## ULi3O4 (space group I4/mmm), +3% axial strain in the [100] direction
DFT (PBEsol) results
c-axis lattice parameter: 8.315 Å
volumetric mass density: 6.385 g/cm^3
avg. NN distance rNN: 2.048 Å
min. O–1NN distance: 1.992 Å
longest O–X distance (X = first-shell neighbor): 2.288 Å
mean transverse normal strain: -0.693 %